First-principles data

When a surface Co atom (bonded to 9 Co, and to Al of the adsorbate; 0.1 Å below the adsorbate-free surface's top heavy atom; one of 2 alike) beside the adsorbed product of the step AlCl3 → AlCl2* + Cl* on adsorbate-free Co (0001) facet (coverage 1.19 per nm²) is calculated with r2SCAN ΔSCF on r2SCAN+rVV10 geometries (remark: its lab check passed, but had no case like this; its calibration, in a metal, may not carry over; the product may have lower forms; about the mean of a spin-split line), the Co 2p3/2 binding energy (referenced to the Fermi level, calibrated to one measured line) is 778.39 eV.

We ran r2SCAN ΔSCF on r2SCAN+rVV10 geometries on a Co atom (in a molecule with no bond to the surface; bonded to 5 C and Co; one of 2 alike) of intact adsorbed dicobalt hexacarbonyl tert-butylacetylene on hydroxylated (0001) surface of α-Al₂O₃ with a bridging OH density of 15.3 nm⁻² (coverage 0.73 per nm²) (remark: its lab check passed, but had no case like this; its calibration, in a metal, may not carry over; less sure for a transition metal in a compound) and found that its E_B(Co 2p3/2) (adsorbate-free surface E_vac = 0, calibrated to one experimental line) is 785.96 eV.

When a surface Co atom (bonded to 7 Si, and to Br of the adsorbate; 0.5 Å below the adsorbate-free surface's top heavy atom; one of 2 alike) beside reacted SiBr4 (split into Br2Si (on Co and Si) and 2 × Br (on Co and Si)) on bare CoSi2(111), ending in a Si-Co-Si trilayer (coverage 0.91 per nm²) is calculated with PBEsol ΔSCF on r2SCAN+rVV10 geometries (remark: its lab check passed, but had no case like this; its calibration, in a metal, may not carry over; other products may be lower), the Co 2p3/2 binding energy (referenced to the Fermi level, calibrated to one measured line) is 778.35 eV.